[PBEsol] antipolar o-Hf0.5Zr0.5O2 (Pbca) with 6.25% La cation substitution compensated by 1.56% vacancies on the O sublattice, in-plane lattice fixed to the polar phase's (111) plane at -3% biaxial strain, most stable orientation of this phase, one Hf15Zr15La2O63 special quasirandom structure (remark: not checked against measurements): energy relative to the polar orthorhombic Pca2_1 film = 0.8 meV per formula unit